Task: estimate the DFT-r2SCAN result for MgZnSc4O8 (space group F-43m) (+1.2% uniaxial strain along [001]).
Answer: effective mass of electrons 0.61 m_0

Task: estimate the LAK result for MnSe2O6 (space group P21/c) (+1.5% uniaxial strain along [001]) (remark: doubtful).
Answer: effective mass of electrons 1.17 m_0

Task: estimate the DFT-PBEsol result for rhombohedral ordered Sc₀.₄In₀.₄Al₀.₂N (space group R3m) (-1.5% [0001] uniaxial strain).
Answer: effective mass of electrons 0.41 m_0

Q: What does DFT (LDA) give for 2H-silicon carbide (space group P6₃mc)?
A: The effective mass of electrons is 0.36 m_0.
As measured, SiC (phase not stated) has an electron mass of 0.6 m_e (mean value).

Task: estimate the DFT-PBE result for Ba2TiPbO6 (space group P4/mmm).
Answer: effective mass of electrons 0.28 m_0

Task: estimate the SCAN result for rhombohedral ScBiAl₂O₆ (space group R3).
Answer: effective mass of electrons 0.83 m_0

Q: What does DFT (LDA) give for rhombohedral InPO₃ (space group R3m)?
A: The effective mass of electrons is 0.17 m_0.

Task: estimate the r2SCAN+D3(BJ) result for hexagonal SbNbC₂ (space group P6₃mc) (under an applied pressure of 1 GPa).
Answer: effective mass of electrons 0.37 m_0

Task: estimate the DFT-r2SCAN result for trigonal titania (TiO₂) (space group P3₂21).
Answer: effective mass of electrons 1.20 m_0
Measurements on TiO2 (anatase, I41/amd) find an electron mass of 1 m_e (approximate).

Q: What does PBE+D3(BJ) give for orthorhombic ordered WS₁.₅Te₀.₅ (space group Imm2)?
A: The effective mass of electrons is 0.44 m_0.

Task: estimate the DFT-PBEsol result for monoclinic ordered In₀.₅GaAl₀.₅O₃ (space group Cm) (+1% [010] uniaxial strain).
Answer: effective mass of electrons 0.25 m_0

Task: estimate the DFT-PBE result for monoclinic MgSnSi₂O₇ (space group C2).
Answer: effective mass of electrons 0.45 m_0

Q: What does DFT-PBEsol give for orthorhombic K₂CuAs (space group Cmcm)?
A: The effective mass of electrons is 0.27 m_0.

Q: What does DFT-PBE give for rhombohedral ordered LiTa₀.₅Nb₀.₅O₃ (space group R3) (+4.5% [11̄00] uniaxial strain)?
A: The effective mass of electrons is 0.84 m_0.

Task: estimate the DFT (LDA) result for rhombohedral ScIn₂GaO₆ (space group R3) (uniaxially strained by +2% along [11̄00], zero transverse strain).
Answer: effective mass of electrons 0.28 m_0

Q: What does DFT-PBEsol give for marcasite-type ruthenium diphosphide (space group Pnnm)?
A: The effective mass of electrons is 0.66 m_0.

Q: What does DFT-PBE give for a two-dimensional (2D) nanosheet of lead selenite (PbSeO₃) (+3% in-plane biaxial strain)?
A: The effective mass of electrons is 1.16 m_0.

Task: estimate the DFT-PBEsol result for orthorhombic Ti₂N₂O (space group Cmc2₁) ((010)-plane biaxial strain: +1.5%, cell clamped out of plane) (remark: doubtful: the k-points may have missed a band edge, or a crossing of bands).
Answer: effective mass of electrons 0.95 m_0

Task: estimate the DFT-PBEsol result for rhombohedral CdZn₂In₂O₆ (space group R3m) (biaxially strained by +0.8% in the (112̄0) plane).
Answer: effective mass of electrons 0.11 m_0

Q: What does DFT-r2SCAN give for rhombohedral ordered In₀.₅Al₀.₅P (space group R3m) (uniaxially strained by +2.4% along [112̄0], zero transverse strain)?
A: The effective mass of electrons is 0.38 m_0.

Q: What does r2SCAN+rVV10 give for demicheleite-(Cl) (bismuth sulfide chloride)?
A: The effective mass of electrons is 0.73 m_0.

Q: What does vdW-DF-cx give for BiTaO4 (space group Cmmm) (remark: doubtful)?
A: The effective mass of electrons is 0.60 m_0.

Task: estimate the GLLB-SC result for GaAl2Sb3 (space group P3m1).
Answer: effective mass of electrons 0.06 m_0

Task: estimate the DFT-PBEsol result for monoclinic ordered Hf₀.₅Zr₀.₅SiO₄ (space group Pm) (remark: doubtful).
Answer: effective mass of electrons 1.72 m_0